Calculations on the gas-phase dissociative ionization e⁻ + BCl2(StBu) → BCl(StBu)⁺ + Cl + 2 e⁻ with ωB97M-V//ωB97X-D3(BJ) (remark: not checked against measurements) yield a minimum energy thermochemically required for the reaction at 0 K of 11.36 eV.

With r²SCAN-D4//ωB97X-D3(BJ), we obtain for the gas-phase EI fragmentation TaF5(NH3) + e⁻ → [TaF4(NH3)]⁺ + F + 2e⁻ (remark: not checked against measurements) a minimum energy thermochemically required for the reaction at 0 K of 12.75 eV.

Calculations on the gas-phase dissociative electron attachment e⁻ + Ti(OEt) → Ti⁻ + OEt with B2GP-PLYP-D3(BJ)//ωB97X-D3(BJ) (remark: not checked against measurements; a ground state's spin is unsure; a structure keeps a stray imaginary mode) yield a minimum energy thermochemically required for the reaction at 0 K of 3.95 eV.

With r²SCAN-D4//ωB97X-D3(BJ), we obtain for the gas-phase dissociative electron attachment e⁻ + Si(SiH3)F3 → SiF3 + SiH3⁻ (remark: not checked against measurements) a minimum energy thermochemically required for the reaction at 0 K of 2.01 eV.

With B2GP-PLYP-D3(BJ)//ωB97X-D3(BJ), we obtain for the gas-phase electron-impact dissociative ionization GeOI2 + e⁻ → O⁺ + GeI2 + 2e⁻ (remark: not checked against measurements) a minimum energy thermochemically required for the reaction at 0 K of 17.25 eV.

Calculations on the gas-phase dissociative ionization e⁻ + GeEtCl2 → GeEtCl⁺ + Cl + 2 e⁻ with PBE0-D3(BJ)//ωB97X-D3(BJ) (remark: not checked against measurements) yield a minimum energy thermochemically required for the reaction at 0 K of 11.12 eV.

With B2GP-PLYP-D3(BJ)//ωB97X-D3(BJ), we obtain for the gas-phase dissociative electron attachment e⁻ + SnMe3(NCO) → SnMe2(NCO) + CH3⁻ (remark: not checked against measurements) a minimum energy thermochemically required for the reaction at 0 K of 2.94 eV.

With ωB97M-V//ωB97X-D3(BJ), we obtain for the reaction Ni(C2H4)(g) + e⁻ → Ni⁻(g) + C2H4⁺(g) + e⁻ (remark: not checked against measurements; unsure, as CCSD(T) disagrees) a minimum energy thermochemically required for the reaction at 0 K of 10.24 eV.

Calculations on the gas-phase ion-pair formation e⁻ + Sn(OH)(Me-amd) → Sn(OH)⁺ + Me-amd⁻ + e⁻ (Me-amd: N,N'-dimethylacetamidinato) with PBE0-D3(BJ)//ωB97X-D3(BJ) (remark: not checked against measurements) yield a minimum energy thermochemically required for the reaction at 0 K of 8.58 eV.

With PBE0-D3(BJ)//ωB97X-D3(BJ), we obtain for the gas-phase DI process e⁻ + W(CO)3(N2) → 2e⁻ + W(CO)3⁺ + N2 (remark: not checked against measurements) a minimum energy thermochemically required for the reaction at 0 K of 9.24 eV.

Calculations on the gas-phase dissociative ionization e⁻ + (COF)2 → OCFCO + F⁺ + 2 e⁻ (parent molecule: oxalyl fluoride) with ωB97M-V//ωB97X-D3(BJ) yield a minimum energy thermochemically required for the reaction at 0 K of 22.40 eV.

Calculations on the gas-phase dissociative ionization e⁻ + ZrCpBr3 → ZrBr3 + Cp⁺ + 2 e⁻ with r²SCAN-D4//ωB97X-D3(BJ) (remark: not checked against measurements) yield a minimum energy thermochemically required for the reaction at 0 K of 12.25 eV.

With PBE0-D3(BJ)//ωB97X-D3(BJ), we obtain for the gas-phase dissociative ionization e⁻ + PCl2(NHtBu) → PCl2⁺ + NHtBu + 2 e⁻ (remark: not checked against measurements) a minimum energy thermochemically required for the reaction at 0 K of 11.88 eV.

Calculations on the gas-phase dissociative ionization e⁻ + WO2(OMe) → WO2⁺ + OCH3 + 2 e⁻ with PBE0-D3(BJ)//ωB97X-D3(BJ) (remark: not checked against measurements) yield a minimum energy thermochemically required for the reaction at 0 K of 13.52 eV.

Calculations on the gas-phase dissociative ionization e⁻ + AlCl(NHMe) → AlCl + NHMe⁺ (rearranged) + 2 e⁻ with PBE0-D3(BJ)//ωB97X-D3(BJ) (remark: not checked against measurements) yield a minimum energy thermochemically required for the reaction at 0 K of 8.29 eV.

Calculations on the gas-phase dissociative ionization e⁻ + SiMeCl2 → SiMeCl⁺ + Cl + 2 e⁻ with r²SCAN-D4//ωB97X-D3(BJ) (remark: not checked against measurements) yield a minimum energy thermochemically required for the reaction at 0 K of 11.97 eV.